Simulation summary

- SrCeO$_{3}$ (P3m1, no. 156): HSE06+D3(BJ) calculated largest energy gap near the Fermi level 3.473 eV, calculated E$_{LUMO}$ − E$_{HOMO}$ 3.473 eV
- InGa$_{2}$Al$_{3}$N$_{6}$ (P3m1, no. 156), neutral interstitial H, 36-atom host supercell: r2SCAN+rVV10 calculated largest energy gap near the Fermi level 0.835 eV, calculated E$_{LUMO}$ − E$_{HOMO}$ 0.000 eV